At the r2SCAN+SOC level, Y on the Sr site in SrTi4O8 (space group R-3m, no. 166) (on 1 of 4 sublattice sites) shows a DOS near EF (about ±0.4 eV) of 0.534 states/eV per atom.
According to DFT-PBEsol, Al substituting for Fe in Fe3Se4 (space group R-3) (1 in 12) has a DOS near EF (about ±0.4 eV) of 0.707 states/eV per atom, a spin polarization near EF of -4.97 %, a total spin moment per cell of 14.74 μB and a largest local magnetic moment (spin contribution) of 1.639 μB.
According to SOGGA, Mn4AlGa3Ge4 (space group I4mm, no. 107) has a DOS near EF (about ±0.4 eV) of 0.557 states/eV per atom, a spin polarization near EF of -41.74 %, a largest local magnetic moment (spin contribution) of 1.710 μB and a mixing energy relative to MnGaGe and MnAlGe in the P4/nmm structure of 0.542 meV atom⁻¹.
At the DFT (r2SCAN) level, Pd on the Ir site in YIrSn (space group Pnma, no. 62) (on 1 of 8 sublattice sites) shows a DOS near EF (about ±0.4 eV) of 0.534 states/eV per atom.
According to DFT-PBEsol, a neutral Sn antisite on the Ca site in Ca2MgPt4Sn3 (space group P-4m2, no. 115) (30 atoms per supercell) has a DOS near EF (about ±0.4 eV) of 0.506 states/eV per atom.
At the r2SCAN+rVV10 level, a neutral Ta antisite on the Nb site in Ta2NbRh2Co7 (space group P4mm, no. 99) (48 atoms per supercell) shows a DOS near EF (about ±0.4 eV) of 0.778 states/eV per atom.
At the DFT (r2SCAN) level, VTeSe4 (space group C2/m) shows a DOS near EF (about ±0.4 eV) of 0.305 states/eV per atom, a spin polarization near EF of 49.32 % and a largest local magnetic moment (spin contribution) of 1.596 μB.
According to hybrid DFT (HSE06), Au on the Ni site (next to 2 Ni and 10 Pt) in Pt13Ni3 (space group Amm2, no. 38) (on 1 of 6 sublattice sites) has a DOS near EF (about ±0.4 eV) of 0.609 states/eV per atom, a spin polarization near EF of -21.55 %, a total spin moment per cell of 15.99 μB and a largest local magnetic moment (spin contribution) of 1.479 μB.
At the BLYP level, Ni on the Si site in CoAl6Si2 (space group P31m, no. 157) (on 1 of 12 sublattice sites) shows a DOS near EF (about ±0.4 eV) of 0.271 states/eV per atom.
According to DFT (LDA), a neutral Ga vacancy in Sc3ZnGa2 (space group P4/mmm, no. 123) (24 atoms per supercell) has a DOS near EF (about ±0.4 eV) of 0.721 states/eV per atom.
At the HISS level, Cu substituting for Co in HfCoSi (space group P4/nmm) (1 in 8) shows a DOS near EF (about ±0.4 eV) of 0.362 states/eV per atom.
At the HISS level, HfTiMnRh (space group P4mm) shows a DOS near EF (about ±0.4 eV) of 0.176 states/eV per atom.
According to DFT-PBEsol, Zr2Ir3Ni3 (space group Pmmm) has a DOS near EF (about ±0.4 eV) of 0.790 states/eV per atom, an isotropic shear modulus μ (Hill approximation) of 117.4 GPa, an aggregate Young's modulus Y (VRH) of 302.8 GPa and a Poisson's ratio (Hill) of 0.290.
At the DFT (LDA) level, ditantalum silicide (space group I4/mcm, no. 140) shows a DOS near EF (about ±0.4 eV) of 0.605 states/eV per atom.
At the vdW-DF-cx level, Mo on the Nb site (site 2 of 2) in NbIr (space group Pmma, no. 51) (on 1 of 12 sublattice sites) shows a DOS near EF (about ±0.4 eV) of 0.828 states/eV per atom.
According to DFT (LDA), a neutral Cu vacancy (next to 6 Cu and 6 Zn) in NiCu7Zn4 (space group P-1, no. 2) (24 atoms per supercell) has a DOS near EF (about ±0.4 eV) of 0.339 states/eV per atom.